Crystal & Space group & Method & Calculated minimum direct energy gap [eV] \\
\hline
lithium thallium molybdenum fluoride LiTl$_{2}$MoF$_{6}$ & Fm-3m & HSE06 & 3.46 \\